Simulation summary

1. amorphous SiO2 with 4.1 OH per nm², reaction O-H* + Ru(acac)2(CO)2 → O-Ru(acac)(CO)2* + Hacac (Ru(acac)2(CO)2 = bis(acetylacetonato)dicarbonylruthenium), 1.45 nm² cell, gas at 10 Pa: transition-state theory on rev-vdW-DF2//r2SCAN+rVV10 (remark: not checked against measurements; one patch of a glass that a learned potential made; the slab has a lower form) −kB d ln k_des/d(1/T) of the gaseous product at 250 °C 1.66 eV, log10(k_des/s⁻¹) of the gaseous product at 250 °C 2.9